Simulation summary

According to CCSD(T)//ωB97X-D3(BJ), the gas-phase dissociation RuO2H2 → Ru(O)H2 + O (remark: not checked against measurements; some of this molecule's thresholds have a large triples correction) has a bond dissociation energy at 0 K of 5.67 eV.